Computed values

According to DFT-PBEsol, HfZr3O8 (No. 25) ((100) biaxial strain, ε = -2%) has an elastic strain energy of 9.397 meV atom⁻¹ and a ⟨σ_∥⟩ (tension positive) of -6.746 GPa.